First-principles data

Be2Zn4Te2SSe3 [Cm]
functional: PBEsol
S–neighbour distance averaged over the 4 closest atoms: 2.275 angstrom
Te–neighbour distance averaged over the 4 closest atoms: 2.517 angstrom

Cd2GaTaP4 [Pmm2], Mg substituting for Ga, 1 in 4
functional: LDA
remark: doubtful: it includes the strain energy of another functional's geometry
substitutional energy: 0.32 eV

PbCa₃F₈ [P4/mmm, tetragonal], Bi substituting for Pb, 1 of 4 replaced
functional: PBE
computed max. energy gap near EF: 4.002 eV
computed occupied-unoccupied gap: 0.000 eV

TaTiSi₂ [P6̄m2, hexagonal], neutral Si-site vacancy, 36 atoms/cell
functional: optB88-vdW
DOS within ~0.4 eV of EF: 0.585 states/eV per atom

Pt2GeSi [Pmn21], (100) surface, 9.1 Å film
functional: PBEsol
average nearest-neighbor distance: 2.415 angstrom
film thickness measured between the outermost atomic centers: 7.618 angstrom
closest atom–atom distance: 2.336 angstrom

norsethite MgBaC₂O₆ [R3̄m, rhombohedral], (112̄0) slab, thickness t = 7.5 Å
functional: PBEsol
electron affinity (EA): 2.64 eV

CeO₂ [I4/mmm, tetragonal], N substituting for O, doped at 1 in 16, biaxially strained by +1.6% in the (001) plane
functional: HSE06
computed occupied-unoccupied gap: 1.903 eV
total magnetic moment per cell: 1 μB
largest on-site spin moment: 0.541 μB

Ga₂FeS₄ [P3̄m1, trigonal], two-dimensional (2D) nanosheet, thickness 1 layer
functional: rev-vdW-DF2
cleavage energy Ecl: 0.27 J/m^2

Sn₃PbO₈ [Cmmm, orthorhombic]
functional: SevenNet-0 (machine-learned potential)
enthalpy of formation: -1.46 eV/atom

W₂Ta₂CN₃ [Fmm2, orthorhombic]
functional: PET-MAD-S 1.6 (machine-learned potential)
bulk modulus K: 283 GPa

SnZrS₄ [P2/m, monoclinic], two-dimensional (2D) nanosheet, thickness 1 layer
functional: LDA
valence band maximum below the vacuum level: 6.69 eV

ZrSSe, Sb substituting for S in a sheet, 1 of 12 replaced
functional: LDA
remark: doubtful
WF: 5.95 eV